Computed values

compound  space group  system  method  remark  result  observed
pyrochlore Y2Ge2O7  Fd-3m  -  r2SCAN meta-GGA  -  lattice thermal conductivity along the most conductive direction at 300 K (r2SCAN) 7.61 W m⁻¹ K⁻¹  -
CaO₄Sn₂  Imma  -  G0W0 with the Bethe-Salpeter equation (from r2SCAN)  estimated for the indirect exciton, with the direct one at 2.75 eV  computed Eg^opt (G0W0+BSE) 2.57 eV  -
CaTaO2N  Pmc21  -  HSE06 hybrid DFT  -  computed band-gap energy 2.75 eV  CaTaO2N (perovskite, Pnma): band gap 2.4 eV
Nd2RhAg  P21/m  (100) surface  r2SCAN meta-GGA  -  surface energy 0.83 J/m²  -
VSCl  C2/m  -  r2SCAN meta-GGA  -  magnetic moment 0.67 μB per atom  -
1T-HfS₂  P-3m1  -  a model fitted to full electron-phonon transport (PBEsol, on bands fitted to HSE06's, with spin-orbit coupling)  -  p-type PF_max 5.8 μW/(cm K²)  -
LiAlSi  F-43m  -  r2SCAN's bands fitted to HSE06's (with spin-orbit coupling)  -  band-gap energy of the bands employed, from HSE06 with spin-orbit coupling (SOC) 0.47 eV  -
O₄WZr  P2/c  -  r2SCAN+U  -  D_calc 7.72 g cm⁻³; E_hull (compound itself excluded from the hull) 71 meV atom⁻¹  -
CHf₆  P-3m1  -  r2SCAN meta-GGA  -  average volume per atom 19.8 Å³/atom  -
DyO₈Rb₃V₂  P-3m1  -  HSE06 hybrid DFT  4f levels left out  computed smallest direct gap 5.11 eV  -
CrLaO₆Sb  Cc  -  r2SCAN+U  -  largest atomic magnetic moment 1.69 μB; saturation magnetisation μ_0M_s 0.00 T; energy of the lowest non-ferromagnetic order relative to the ferromagnetic state -1 meV per magnetic atom  -
PaRhAl5  P4/mmm  -  r2SCAN meta-GGA  -  enthalpy of formation -0.57 eV atom⁻¹  -
Cu2HgSiSe4  I-42m  -  r2SCAN+rVV10  -  magnetic moment 0.00 μB per atom  -
Mg2GaSbO6  R3  -  r2SCAN meta-GGA  -  D_calc 5.38 g cm⁻³; E_hull (compound itself excluded from the hull) 28 meV atom⁻¹; cohesive energy 4.87 eV atom⁻¹  -
Ti3CBi  Pm-3m  -  r2SCAN meta-GGA  the magnetic order is undecided  magnetic moment 0.49 μB per atom  -
Cd3Te2Se  Cc  -  an optimally tuned hybrid with spin-orbit coupling  -  computed band-gap energy 1.67 eV  -
Fe₁₇Re₁₂  I-43m  -  r2SCAN meta-GGA  -  enthalpy of formation 0.18 eV atom⁻¹  -
BaTb₂Te₄(001)  Pnma  -  r2SCAN meta-GGA  -  surface energy 0.50 J/m²  -
Sc₃SeTe₃  I4₁32  -  r2SCAN+rVV10  -  elastic shear modulus 36 GPa; E 89 GPa  -
LiInSn2Se6  Cc  (110) surface  r2SCAN meta-GGA  -  surface energy 0.19 J/m²  -
GeHfTe₄  Cmc2₁  -  r2SCAN+rVV10  -  max. principal κL (300 K, BTE, r2SCAN) 6.38 W m⁻¹ K⁻¹  -
O₆TlY₃  R-3  -  r2SCAN meta-GGA  -  elastic shear modulus 53 GPa; E 141 GPa  -
BaIn₂S₂Te₂  Cccm  -  strained cells' stresses (r2SCAN)  -  AMSET input longitudinal modulus 45 GPa  -
Ba₂HfO₆Ti  P4/mmm  -  HSE06 hybrid DFT  -  computed smallest direct gap 3.95 eV  -